Computed values

A Fe substitutional on Cr in CCrHfN [#8] (1 in 8) was studied in HSE, where its calculated largest Eg near the Fermi energy equals 0.310 eV, its calculated energy separation between the highest filled and lowest empty states equals 0.310 eV, its total spin moment ms of the cell equals 2 μ_B and its maximum atom-resolved spin moment equals 2.560 μ_B.
A W substitutional on Ta in CuSe₄Ta₄Te₄ [#119] (1 in 8) was studied in GGA-PBEsol, where its a equals 7.556 Å, its lattice parameter c equals 10.71 Å, its average of the 3 shortest interatomic distances from the doping site equals 2.521 Å and its change in cell volume per atom equals -0.834 %.
the Ca₂Sr₂Zn₃ (0001) surface [#166] (8.8 Å film) was studied in HSE12, where its calculated VBM–CBM gap equals 0.00 eV.
Within PBEsol+DMFT, Fe₂InTi [#123] is found to have a calculated VBM–CBM gap of 0.00 eV.
A sheet of WMoS2Te2 [Pm] (1 layer) was studied in DFT-LDA (remark: doubtful), where its EA equals 4.97 eV.
the CdPb₂Se₄Sn (112̄0) surface [#160] (6.3 Å film) was studied in HSE, where its calculated smallest direct gap equals 0.754 eV.
The (110) surface of Ca3Zn2Si4 [C2/m] (7.7 Å film) was studied in PET-OMat-S (machine-learned potential), where its specific surface energy equals 0.86 J/m².
Within PET-OMat-S (machine-learned potential), Hf₂Ni₂Ti [#71] is found to have a compression modulus of 134 GPa.
A neutral Hf-on-Sn antisite (site 1 of 2) in HfZrSn2S8 [I-4m2] (24-atom cell) was studied in rev-vdW-DF2, where its calculated largest Eg near the Fermi energy equals 1.389 eV and its calculated energy separation between the highest filled and lowest empty states equals 1.389 eV.
the CrHf₂N₃ (001) surface [#71] (9.2 Å film) was studied in HSE12s, where its DOS near EF (about ±0.2 eV) equals 0.225 states/eV per atom, its spin polarization near the Fermi level equals 29.48 % and its maximum atom-resolved spin moment equals 2.778 μ_B.
The (100) surface of PtTe5 [Cmmm] (4.1 Å film) was studied in r²SCAN (remark: doubtful), where its workfunction equals 5.01 eV.
the AlGa₂Mg₃ (010) surface [#72] (21.3 Å film) was studied in DFT-LDA, where its workfunction equals 3.43 eV.
Within r2SCAN+D3(BJ)-ATM+SOC, Cu substituting for Zn in Nb4ZnSnC2 [P-6m2] (1 in 4) (remark: doubtful: it includes the strain energy of another functional's geometry) is found to have a substitution energy of 0.73 eV.
A (100)-oriented slab of AuIn₃ (about 10 Å thick, with Sn for the outermost In) was studied in r²SCAN, where its workfunction equals 4.29 eV.
Within r²SCAN, Nb2MoZn [P4/mmm] is found to have an a of 3.281 Å, a lattice parameter c of 6.092 Å, a mass per unit volume of 8.792 g/cc, an average distance from each atom to its closest neighbor of 2.771 Å and a separation of the closest pair of atoms of 2.767 Å.
Co₅Fe₃ [#99] was studied in r²SCAN, where its DOS near EF (about ±0.4 eV) equals 0.663 states/eV per atom, its spin polarization near the Fermi level equals -59.93 % and its maximum atom-resolved spin moment equals 3.027 μ_B.
Within SevenNet-0 (machine-learned potential), Co₂GeMoSi₂Ti₃ [#6] is found to have a G_Hill of 40.01 GPa, a Young's modulus (Voigt–Reuss–Hill average) of 110.8 GPa, an ω_max(Γ) of the simulation cell of 412.0 cm⁻¹, a Poisson's ratio from the Hill-averaged bulk and shear moduli of 0.385, a speed of sound (longitudinal, polycrystalline) of 5.764 km/s and an isotropic aggregate VS of 2.496 km/s.
A neutral P vacancy (8-fold site) in Co7P4 [P-6m2] (33-atom cell) was studied in HSE, where its DOS near EF (about ±0.4 eV) equals 0.213 states/eV per atom, its spin polarization near the Fermi level equals 20.37 %, its total spin moment ms of the cell equals 16.17 μ_B and its maximum atom-resolved spin moment equals 2.138 μ_B.
Within HSE, an I substitutional on Se (site 4 of 4) in Pb₇Se₄Te₃ [#8] (1 in 12) is found to have a calculated largest Eg near the Fermi energy of 0.739 eV and a calculated energy separation between the highest filled and lowest empty states of 0.000 eV.
A Re substitutional on Si in cubic barium silicide (1 in 16) was studied in r²SCAN, where its substitution energy equals 1.80 eV.
Within r²SCAN, a neutral Se antisite on the Te site in Ga₂In₂Se₃Te [#8] (48-atom cell, from the pure elements) (remark: doubtful: it includes the strain energy of another functional's geometry) is found to have an E_f of -0.55 eV.
the Ca₃In₃Mg₂ (010) surface [#71] (7.4 Å film) was studied in DFT-LDA (remark: doubtful: it includes the strain energy of another functional's geometry), where its specific surface energy equals 0.85 J/m².
Within DFT-LDA, the Ag₂Pt (101̄1) surface [#164] (6.9 Å film) is found to have a DOS near EF (about ±0.2 eV) of 0.465 states/eV per atom.
Within r²SCAN, the CoCu (112̄0) surface [#166] (3.7 Å film) is found to have a calculated VBM–CBM gap of 0.00 eV.